{"formula": "tetragonal In26Zr (103) surface", "sg": "No. 139", "xc": "DFT-PBEsol", "workfunction [eV]": 3.98}
{"formula": "trigonal ZnCd2 (01-11) surface", "sg": "No. 164", "xc": "r²SCAN+rVV10", "workfunction [eV]": 4.09}
{"formula": "hexagonal Ga4YCa (0001) surface", "sg": "No. 191", "xc": "DFT (r2SCAN)", "workfunction [eV]": 1.91}
{"formula": "δ-Al3Pd2 (0001) surface", "xc": "DFT (r2SCAN)", "workfunction [eV]": 4.39}
{"formula": "cubic Fe11B3 (111) surface", "sg": "No. 225", "xc": "DFT (r2SCAN)", "workfunction [eV]": 4.11}
{"formula": "tetragonal IrRuFeGe (101) surface", "sg": "No. 129", "xc": "DFT (r2SCAN)", "workfunction [eV]": 4.85}
{"formula": "orthorhombic Ru5Si4 (019) surface", "sg": "No. 62", "xc": "DFT (r2SCAN)", "workfunction [eV]": 4.88}
{"formula": "cubic RhMgSb (100) surface", "sg": "No. 216", "xc": "r²SCAN+rVV10", "workfunction [eV]": 4.05}